Rb2CuTaTe4 (Fddd) by r²SCAN+rVV10 -> calculated band gap 1.61 eV